Simulation summary

BaGa2S6Si [P1, no. 1] / r²SCAN / formation energy: -1.23 eV per atom
AsHo5S4 [Immm, no. 71] / r²SCAN / formation energy: -2.18 eV per atom
La2PtGe [P21/m] / r²SCAN+rVV10 / formation energy: -1.08 eV per atom
La17O36Sc6W [P1, no. 1] / HSE06 / formation energy: -3.45 eV per atom
BeLiPd2 [Fm-3m, no. 225] / r²SCAN / formation energy: -0.54 eV per atom
Mg3Pt2In [Fd-3m] / r²SCAN / formation energy: -0.69 eV per atom
Cu16O24Sr7Ti [C2, no. 5] / r²SCAN+U / formation energy: -1.56 eV per atom
Ca24Co5O36Sc [P-3, no. 147] / r²SCAN+U / formation energy: -2.75 eV per atom